Crystal	Case	Method	Remark	Integral adsorption energy per O atom relative to gaseous H2O − H2, negative if exothermic [eV]
layer of atomic O on the Ir(111) surface	15.5 O atoms/nm²	r2SCAN+rVV10 on rescaled rev-vdW-DF2 geometries	the same calculation in rev-vdW-DF2 missed its lab check on pure metals; metastable, as a structure with a displaced host atom lies lower	1.31
atomic O overlayer on the Si-terminated (011) facet of IrSi	axes b < a < c, 10.2 O atoms/nm²	BEEF-vdW on rescaled rev-vdW-DF2 geometries	the same calculation in rev-vdW-DF2 missed its lab check on pure metals; the layer reconstructs the surface, and other reconstructions may be lower	-0.54